Simulation summary

Cd3ZnTe2Se2 (space group Cmm2) by MS2 (remark: doubtful: it includes the strain energy of another functional's geometry) -> mixing enthalpy with respect to P4̄3m Cd₃ZnSe₄ and P4̄3m Cd₃ZnTe₄ 15.00 meV per atom